DFT results

Al8Ga3 (C2/m) / r2SCAN / shortest Al–Al bond length: 2.80 Å / minimum Ga–Al interatomic distance: 2.80 Å
AgBiLa2 (P4/mmm) / r2SCAN+rVV10 / ωp: 3.33 eV / square root of the mean-square Fermi velocity: 4.56 ×10⁵ m/s / ρ·λ: 21.6 ×10⁻¹⁶ Ω m² / lowest Drude plasma frequency: 3.16 eV / highest plasma frequency ωp in any direction: 3.66 eV / product of resistivity and electron mean free path along the most favourable axis: 17.7 ×10⁻¹⁶ Ω m²
FeMnSb (F-43m) / r2SCAN / imaginary part of the dielectric constant due to interband transitions at 0.5 eV: 18 / imaginary part of the dielectric constant due to interband transitions at 0.75 eV: 7.8 / imaginary part of the dielectric constant due to interband transitions at 1 eV: 12 / imaginary part of the dielectric constant due to interband transitions at 1.25 eV: 14 / imaginary part of the dielectric constant due to interband transitions at 1.5 eV: 16 / imaginary part of the dielectric constant due to interband transitions at 2 eV: 13
Cu3LaZn2 (P6/mmm) / r2SCAN / CIE L*: 81 / a* value: 5 / b*: 8 / CIELAB chroma C*: 10